| Compound | Space group | Functional | Energy of formation [eV per atom] |
|---|---|---|---|
| sodium indium gallium sulfide NaInGa2S4 | I4/m, #87 | HSE | -0.77 |